H₃PO₄-promoted Si–N hydrolysis of the silicon nitride model cluster Si(NH₂)₃-NHSi(OH)₃ in water, 3 additional explicit water molecules, 1 M etchant, associative mechanism | r2SCAN-D4/SMD//B3LYP-D4 (remark: this method missed its lab check) | Gibbs energy of the product complex relative to the separated reactants (25 °C) -121.8 kJ/mol
splitting of the silicon model compound Si(OH)₃-SiH₃ at the Si-Si bond by the NH₂O⁻ anion in water, 3 additional explicit water molecules, 1 M etchant, associative mechanism | DLPNO-CCSD(T)/CBS//B3LYP-D4 plus ωB97M-V/SMD solvation (remark: this method missed its lab check) | Gibbs energy of the product complex relative to the separated reactants (25 °C) -117.9 kJ/mol
the aqueous cleavage of the Ge-Ge bond of GeH(OH)2-GeH3 (a cluster model of germanium) by OH⁻, 3 further explicit waters, etchant at 1 mol/L, associative path | LC-ωPBE-D3(BJ)/SMD//B3LYP-D4 (remark: this method missed its lab check) | Gibbs energy of the product complex relative to the separated reactants (25 °C) 1.9 kJ/mol
the aqueous cleavage of the Ti-O bond of Ti(OH)3-OSi(OH)3 (a cluster model of a silicate of Ti) by HF, 3 further explicit waters, etchant at 1 mol/L, a path on which the metal first binds the new group | LC-ωPBE-D3(BJ)/SMD//B3LYP-D4 (remark: this method missed its lab check; includes the metal's uptake of water; the metal may hold too few waters; forms with a further bridge, which can be much lower, were left out) | Gibbs energy of the product complex relative to the separated reactants (25 °C) -2.1 kJ/mol
the aqueous cleavage of the B-O bond of B(OH)2-OSi(OH)3 (a cluster model of borosilicate glass) by H2SO4, 3 further explicit waters, etchant at 1 mol/L, its parts already together, associative path | ωB97M-V/C-PCM//B3LYP-D4 (remark: this method missed its lab check) | Gibbs energy of the product complex relative to the separated reactants (25 °C) 35.1 kJ/mol
the aqueous cleavage of the Ti-N bond of Ti(OOH)(OH)2-NHTi(OH)3 (a cluster model of titanium nitride in peroxide) by HF2⁻, 3 further explicit waters, etchant at 1 mol/L, a path on which the metal first binds the new group | ωB97M-V/SMD//B3LYP-D4 (remark: this method missed its lab check; includes the metal's uptake of water; the metal may hold too few waters; forms with a further bridge, which can be much lower, were left out) | Gibbs energy of the product complex relative to the separated reactants (25 °C) -83.6 kJ/mol
Ti-N scission by H₃PO₄ at an oxidized Ti nitride surface (aqueous, cluster model Ti(OH)₃-NH₂), 3 additional explicit H₂O, etchant at 1 mol L⁻¹, path starting with binding of the new group at the metal center | ωB97M-V/C-PCM//B3LYP-D4 (remark: this method missed its lab check; includes the metal's uptake of water; the metal may hold too few waters) | Gibbs energy of the product complex relative to the separated reactants (25 °C) -64.4 kJ/mol
aqueous etch step in which HF cleaves the Si-O bond of SiF₂-O in the ring cluster SiF₂O(SiH₂O) used to model strained SiO₂, 3 additional explicit water molecules, 1 M etchant, associative mechanism | ωB97M-V/C-PCM//B3LYP-D4 (remark: this method missed its lab check) | Gibbs energy of the product complex relative to the separated reactants (25 °C) -93.9 kJ/mol